First-principles data

[HSE03] Cu3Rh2 (R-3m), +1.5% (0001) biaxial strain: near-Fermi-level density of states (DOS, window half-width ≈ 0.2 eV) = 0.662 states/eV per atom, strain energy = 5.873 meV atom⁻¹, mean in-plane stress σ∥ (positive = tensile) = 4.731 GPa